First-principles data

[WC] Ba3ZrTi2O9 in P4/mmm, -3.6% biaxial strain in the (001) plane, other dimensions held: effective mass of electrons = 0.56 m₀
[PBE] FeCoB in Pbcm, -0.75% uniaxial strain along [001]: cell volume per atom = 9 Å^3/atom
[PBEsol] MgAl2HfO6 in P-3m1: formation energy = -3.0 eV/atom
[r2SCAN] Zr2CS2 in I4/mmm: theoretical bandgap energy = 0.0 eV
[PBEsol] olivine LiFePO4, -3% biaxial strain in the (001) plane, other dimensions held (remark: not the ground state): average nearest-neighbor distance ⟨d_NN⟩ = 1.677 Å, shortest bond length from P to its first coordination sphere = 1.526 Å, maximum first-shell P–neighbour separation r_max = 1.563 Å
[LDA] AuCuSn2 in Pnnm, -1% uniaxial strain along [001]: cell volume per atom = 20 Å^3/atom
[PBEsol] TlPbBr3 in Pm-3m: directionally averaged hole effective mass (harmonic mean) = 0.123 m₀, VRH shear modulus G = 6.74 GPa, E_VRH = 18.40 GPa, elastic constant C11 = 56.09 GPa, elastic constant C12 = 5.98 GPa
[B3LYP+D3(BJ)-ATM] Zr4TiO10 in R-3m: theoretical direct band gap = 4.024 eV
[PBEsol+D3(BJ)] In2GaAs3 in P6_3mc, +0.5% biaxial strain in the (0001) plane: elastic strain energy = 0.414 meV per atom, average in-plane stress (tensile positive) = 0.662 GPa
[PBE] In2S in Pn-3m (remark: doubtful): density of states N(E) averaged over approximately E_F ± 0.2 eV = 0.957 states/eV per atom
[PBE] TaNbFe4In2 in R-3m: unit-cell edge length a = 4.329 Å, unit-cell parameter c = 21.21 Å, D_calc = 10.52 g/cm^3, average nearest-neighbor distance ⟨d_NN⟩ = 2.649 Å, shortest bond length from Ta to its first coordination sphere = 2.647 Å, maximum first-shell Ta–neighbour separation r_max = 2.650 Å
[PBE] TiSi2 in Fm-3m (remark: doubtful: the cell is unstable against strain in DFT): elastic constant C11 = 2.40 GPa, elastic constant C12 = 131.2 GPa, elastic constant C44 = -37.68 GPa